| Formula | System | Functional | Remark | E_B(In 3d5/2) (adsorbate-free surface E_vac = 0, calibrated to one experimental line) [eV] |
|---|---|---|---|---|
| bare (110) face of InP | surface In atom (bonded to 3 P, and to N of the adsorbate; 0.3 Å below the adsorbate-free surface's top heavy atom) beside intact adsorbed SiMe2(NMe2)2, adsorbed at an areal density of 0.68/nm² | PBEsol ΔSCF on r2SCAN+rVV10 geometries | its lab check passed, but had no case like this; its calibration, in a metal, may not carry over | 449.14 |
| clean (111) facet of bixbyite-structured In2O3 | surface In atom (bonded to 5 O, and to F of the adsorbate; 0.9 Å below the adsorbate-free surface's top heavy atom; one of 2 alike) beside reacted SiF4 (split into F3Si (on O) and F (on In)), adsorbed at an areal density of 0.56/nm² | PBEsol ΔSCF on r2SCAN+rVV10 geometries | its lab check passed, but had no case like this; its calibration, in a metal, may not carry over; other products may be lower | 449.58 |